dicobalt hexacarbonyl tert-butylacetylene adsorbed on Ge(100)-(2×1), with one OH and one H on each dimer, and every OH on the same side of the row, coverage 0.78 per nm², intact / r2SCAN+rVV10 / deformation energy of the surface: 0.05 eV / ΔE_def of the adsorbate: 0.02 eV / adsorbate-surface interaction energy relative to the deformed fragments: -0.88 eV / non-local dispersion part of the adsorption energy: -0.58 eV
C2H4 adsorbed on a free monolayer of WSe2, coverage 0.66 per nm², intact / r2SCAN+rVV10 / deformation energy of the surface: 0.00 eV / ΔE_def of the adsorbate: 0.00 eV / adsorbate-surface interaction energy relative to the deformed fragments: -0.19 eV / non-local dispersion part of the adsorption energy: -0.14 eV / ΔZPVE upon adsorption: 0.02 eV / highest normal-mode wavenumber of the adsorbate in the harmonic approximation: 3217 1/cm
HfCp2Me2 adsorbed on bare θ-TaN(0001), ending in Ta, 1.12 intact molecules per nm² / r2SCAN+rVV10 (remark: partly dissociated, with a bond stretched by over 18%; the surface is metastable, as it has a lower form; at best metastable, as a reacted form is lower in r2SCAN+rVV10) / deformation energy of the surface: 0.28 eV / ΔE_def of the adsorbate: 11.14 eV / adsorbate-surface interaction energy relative to the deformed fragments: -15.29 eV / non-local dispersion part of the adsorption energy: -1.32 eV
SiMe3(NHSiMe3) adsorbed on bare monoclinic HfO2(001), 0.95 intact molecules per nm² / r2SCAN+rVV10 (remark: the surface is metastable, as it has a lower form; at best metastable, as a reacted form is lower in r2SCAN+rVV10; a bond of the surface opens) / deformation energy of the surface: 0.32 eV / ΔE_def of the adsorbate: 0.25 eV / adsorbate-surface interaction energy relative to the deformed fragments: -2.13 eV / non-local dispersion part of the adsorption energy: -0.67 eV
Ta(NtBu)(NEt2)3 adsorbed on hydroxylated wurtzite ZnO(0001), with 5.6 bridging OH per nm², 0.69 intact molecules per nm² / r2SCAN+rVV10 (remark: partly dissociated, with a bond stretched by over 18%; the slab has an unscreened polarization field; a bond of the surface opens) / deformation energy of the surface: 1.64 eV / ΔE_def of the adsorbate: 2.64 eV / adsorbate-surface interaction energy relative to the deformed fragments: -6.57 eV / non-local dispersion part of the adsorption energy: -1.27 eV
octafluorocyclobutane adsorbed on fluorinated rutile TiO2(110), with 5.2 terminal F and 5.2 bridging F per nm², 0.87 intact molecules per nm² / r2SCAN+rVV10 (remark: the surface is metastable, as it has a lower form) / deformation energy of the surface: 0.01 eV / ΔE_def of the adsorbate: 0.01 eV / adsorbate-surface interaction energy relative to the deformed fragments: -0.47 eV / non-local dispersion part of the adsorption energy: -0.36 eV